Crystal  Symmetry  Case  Theory  Remark  Surface energy per unit area [J m-2]
Dy3Ni2B2N3  I4/mmm  (110) surface, no spin  r²SCAN  -  1.6
Hf$_4$PdAg  P4/mmm, #123  (103) facet  GGA-PBEsol  -  1.8
CaScSb  P4/nmm, #129  (001) facet  r2SCAN+rVV10  -  0.6
TaV$_2$C  Cmcm, #63  (041) facet  r²SCAN  -  3.1
Bi$_8$In$_3$Nb$_4$MoO$_{28}$  P1, #1  (-111) facet  r²SCAN  perhaps lowered by a distortion  0.7
triclinic mercury indium technetium selenide (Hg7In32TcSe24)  P1  (110) surface plane  r2SCAN+rVV10  perhaps lowered by a distortion  0.4
TiTaN3  Pnma  (100) surface  r²SCAN  -  1.0
Al$_2$CTe  I-42d, #122  (101) facet  r²SCAN  may be polar  1.2
Ti$_3$ON  Imm2, #44  (103) facet  r²SCAN  -  1.6
Mg2SeS  P-4m2  (100) surface  r2SCAN+rVV10  -  0.7
Zr8Ga4CN3  P-3m1  (0001) surface  r²SCAN  -  2.1
delta-VN  -  (100) facet  r²SCAN  -  1.2